Q: What does optB88-vdW give for GaAl2BSb4 in #156?
A: The density of states within about 0.2 eV of the Fermi level is 0.043 states/eV per atom.

Q: What does PBEsol give for YAgO2 in P63/mmc?
A: The static dielectric constant is 10.7.